Calculated properties

HSE06 gives Cs3TbEr2S6 in C2/m (remark: 4f levels left out) a theoretical band gap of 2.99 eV.

r²SCAN predicts that BaRh2GeAs in I4mm has a wavelength (dip in reflectance) of 410 nm and a reflectance (dip in reflectance) of 35 %.

r²SCAN predicts that UNi2As2 in P4/nmm has a volume of 16.2 Å³/atom.

r²SCAN predicts that Ag2Nb3AsS6 in Amm2 has a nearest neighbours (Nb–S) of 2.46 Å, a nearest neighbours (As–S) of 2.52 Å and a nearest neighbours (Ag–S) of 2.56 Å.

r²SCAN shifted to the HSE06 gap predicts that SrHgZn2F8 in I-4 has a refractive index at 589 nm (across c) of 1.57 and a refractive index at 589 nm (along c) of 1.56.

r²SCAN predicts that Mn2FeRh3 in P4/mmm has a nearest neighbours (Fe–Rh) of 2.58 Å and a nearest neighbours (Mn–Rh) of 2.61 Å.

r²SCAN+U gives BiNiF5 in C2/c a density of 5.65 g/cm³.

r²SCAN predicts that NbNi in R-3m has a net magnetic moment of 0.13 μB/atom.

r²SCAN+rVV10 shifted to the HSE06 gap gives Sr2(O2)Br3 in C2/m a refractive index at long wavelengths of 1.72, an electronic permittivity of 2.97, a refractive index at 589 nm of 1.75, a birefringence at long wavelengths of 0.064, a birefringence at 589 nm of 0.073 and a Abbe number of 34.

r²SCAN+U predicts that CuMgMn3O8 in C2/m has an electrons per atom (filled shells, Cu 3d) of 9.0, a band centre from the valence band top (filled shells, Cu 3d) of -4.96 eV, an electrons per atom (filled shells, Mn 3d) of 4.8, a band centre from the valence band top (filled shells, Mn 3d) of -4.09 eV, an electrons per atom (filled shells, O 2p) of 5.0 and a band centre from the valence band top (filled shells, O 2p) of -3.29 eV.

HSE06 predicts that Rb2TeCl4F2 in C2/m has a theoretical band gap of 3.60 eV.

When MnTe (P63/mmc) is measured, the hole mass is 0.35 m_e (hexagonal, single crystal, 2.5e+17 carriers per cm³, 100 K, p-type, from thermopower and resistivity). r²SCAN gives α-manganese(II) telluride in P6_3/mmc an electron density of states mass of 3.8 m_e, an effective density of conduction states at 300 K of 1.9e+20 per cm³, a distance to the next conduction band of its spin of 0.77 eV, a hole mass of 0.28 m_e, a hole density of states mass of 0.67 m_e and an effective density of valence states at 300 K of 1.4e+19 per cm³.

r²SCAN gives Sc6P2Te3S in C2/m a wavelength (dip in reflectance) of 470 nm and a reflectance (dip in reflectance) of 28 %.

r²SCAN predicts that Na3LiWO5 in P-1 has an elastic constant (C45) of -1.3 GPa, an elastic constant (C46) of -3.2 GPa and an elastic constant (C56) of 4.1 GPa.

r²SCAN gives Y2RhPtGa4 in Amm2 an electrons per atom (filled shells, Y 4d) of 2.0, a band centre from the Fermi level (filled shells, Y 4d) of -2.61 eV, an electrons per atom (filled shells, Rh 4d) of 8.4, a band centre from the Fermi level (filled shells, Rh 4d) of -2.41 eV, an electrons per atom (filled shells, Pt 5d) of 8.9 and a band centre from the Fermi level (filled shells, Pt 5d) of -3.73 eV.

HSE06 predicts that C8H14CaCl2N6O4 in P-1 has a theoretical band gap of 4.87 eV.